{"formula": "rearranged configuration of the OH-covered amorphous SiO₂ surface after exchange of 0.7 OH groups per nm² for F", "case": "1.45 nm² cell", "xc": "r2SCAN+rVV10", "remark": "one patch of a glass that a learned potential made", "modification-induced vacuum level shift, measured against the potential deep inside the slab [eV]": 0.16}
{"formula": "gaseous Mo(tBu)Cl5", "case": "name: (tert-butyl)pentachloromolybdenum", "xc": "ωB97M-V//ωB97X-D3(BJ)", "Cl 3p component of the MO emptied upon vertical ionization [%]": 39, "Mo 4d component of the MO emptied upon vertical ionization [%]": 28, "C 2p component of the MO emptied upon vertical ionization [%]": 24, "H 1s component of the MO emptied upon vertical ionization [%]": 6, "root-mean-square (RMS) radius of the orbital from which the electron is removed in vertical ionization [angstrom]": 2.2}